## β-Si3N4(0001) with 6.0 NH2 and 6.0 NH per nm², etch step (*N)2(*NH)TiF + HF(g) + H2O(g) → (*N)2TiF2···*NH2 + H2O(g) (HF adding across the Ti-N back bond (to *NH), with H2O as the proton's relay; Ti in place of the reacting Si atom), 1.50 nm² cell
r²SCAN+rVV10 results
change in outward dipole moment per cell after the reaction step and removal of any gaseous product, relative to the surface before the step: -0.12 e Å

## non-crystalline In-Ga oxide of metal composition In:Ga = 3:1, O atom (bonded to 2 In and 1 Ga; 3.81 Å from the defect) at an O vacancy (charge +2; the missing O was bonded to 2 In and 2 Ga; nearest metals In at 2.2 Å, Ga at 2.4 Å, In at 2.5 Å, Ga at 2.6 Å and Ga at 3.4 Å)
r2SCAN results
remark: not checked against measurements; a learned potential made the glass; includes a lasting rearrangement of the glass; without the cell's charged background, about 0.2 eV higher per unit of positive charge; with the core hole its sign may differ
initial-state O 1s core-level binding energy shift relative to the O average in the defect-free film: 0.17 eV
O 1s BE shift (initial state only, same atom, defective minus pristine): 0.33 eV

## Si(OEt)4 adsorbed on bare Ge(100), with buckled dimers (p(2×2)), intact molecule, surface coverage 0.78 nm^-2
rev-vdW-DF2//r²SCAN+rVV10 results
remark: the same calculation in r2SCAN+rVV10 missed its lab check
adsorption energy E_ads (negative = exothermic): -1.06 eV

## W(110) (clean surface), dichlorobis(cyclopentadienyl)hafnium adsorbed on a full inhibitor layer of bis(dimethylamino)dimethylsilane (bound by SiMe2(NMe2)2 → SiC4H12N* + C2H6N*; 1.3 per nm²), less one molecule per cell,, 1.48 nm² of surface per supercell
r²SCAN+rVV10 results
shortest adsorbate–surface C–W distance (C of the adsorbate, W of the surface): 2.14 Å
Hf height of the precursor above the pristine layer's top heavy atom: 0.8 Å
Bader charge of the adsorbate: -1.28 e

## ditungsten carbide in P-31m, #162, Ni solute, element-rich limits at μ_i = μ_i(pure element) or where a vacancy formation energy reaches zero, other compounds neglected
PBEsol on r²SCAN geometries results
remark: not checked against measurements
equilibrium activation energy for diffusion by the interstitial mechanism, relative to its most stable site (W-rich limit): 3.85 eV
equilibrium activation energy for diffusion by the interstitial mechanism, relative to its most stable site (C-rich limit): 3.96 eV

## monoclinic HfO2 in P21/c, C on O's site next to a vacancy of O, charge -1, spin 1/2, on the O site with 4 Hf at a mean 2.20 Å and the O site with 3 Hf at a mean 2.08 Å, about C1 symmetry, nucleus: C with 4 Hf at 2.09 to 2.17 Å, part of the defect, 4.36 Å from the atom with the most spin
PBEsol on HSE06 geometries results
isotropic ¹³C hyperfine coupling constant: 6.59 MHz
dipolar part of the ¹³C hyperfine interaction, (A∥ − A_iso)/2: 3.91 MHz
integrated spin magnetization in the atom's Voronoi volume: 0.058 electrons

## gaseous CHClBrI, name: bromochloroiodomethane
r²SCAN-D4//ωB97X-D3(BJ) results
remark: not checked against measurements
IE_ad (rearranged cation structure): 9.34 eV
EA (vertical): 0.54 eV
EA_ad (anion is a loosely bound fragment complex): 1.73 eV
VDE of the anion (dissociated into weakly bound fragments): 3.22 eV

## amorphous InGaZnO4, Zn atom (bonded to 4 O; 3.40 Å from the defect) at an O vacancy holding two H (charge +2; as one H on metal and a hydroxyl; the missing O was bonded to 3 In and 1 Zn; nearest metals In at 1.8 Å, Zn at 2.0 Å, In at 2.4 Å, In at 2.6 Å and Ga at 3.5 Å)
HSE06 on r²SCAN geometries results
remark: such values missed their lab check; a learned potential made the glass; includes a lasting rearrangement of the glass
electric quadrupole interaction constant C_Q(⁶⁷Zn): 20.0 MHz